DFT results

At the r2SCAN level, zinc telluride (111) (F-43m, #216) (21.2 Å slab, with a stepped cut in a cell of 8.65 × 8.65 Å at 60°, on one of the slab's two faces, for the Zn atom 1.17 Å below the outermost atom) (remark: may depend on the slab's thickness) shows a partial charge from Bader analysis of 0.56 e and a d_min(Zn-Te) of 2.582 Å.

According to r2SCAN, a Zn atom (bonded to 4 O; 3.14 Å from the defect) at an O vacancy with one H 3.4 Å away (charge -1; as H on metal; the missing O was bonded to 4 Zn; the metals nearest to the vacant site are In at 1.8 Å, Zn at 1.9 Å, Zn at 1.9 Å, Zn at 2.7 Å and Zn at 3.1 Å) in amorphous In-Zn oxide (In:Zn = 1:3) (remark: such values missed their lab check; a learned potential made the glass; it may ionize in a larger cell; metals trap two of the electrons, and in HSE06 such forms are almost never as stable as charge +1) has a C_Q(⁶⁷Zn) of 10.4 MHz and an asymmetry parameter of the nuclear quadrupole interaction of 0.53.

At the rev-vdW-DF2 level, solid La(C5HMe4)3 (C5HMe4 has SMILES Cc1c(C)c(C)[cH-]c1C) (molecular crystal, space group R-3, 2 formula units per primitive cell, hypothetical packing copied from the Ce analogue) shows an average La–C bond length of 2.844 Å, a closest intermolecular C···H contact of 2.66 Å, a smallest intermolecular H–H separation of 2.27 Å and a smallest intermolecular C–C separation of 3.58 Å.

At the LAK on r2SCAN geometries level, an O atom (bonded to 1 In and 3 Zn; 2.84 Å from the defect) at an O vacancy with one H 2.2 Å away (charge -1; as H on metal; the missing O was bonded to 1 In, 1 Ga and 2 Zn; the metals nearest to the vacant site are Zn at 1.4 Å, Ga at 1.5 Å, Zn at 2.0 Å, In at 2.4 Å and Zn at 3.4 Å) in amorphous InGaZnO_x (In/Ga/Zn molar ratio 4/2/3) (remark: such values missed their lab check; a learned potential made the glass; it may ionize in a larger cell; metals trap two of the electrons, and in HSE06 such forms are almost never as stable as charge +1) shows a C_Q(¹⁷O) of 2.40 MHz.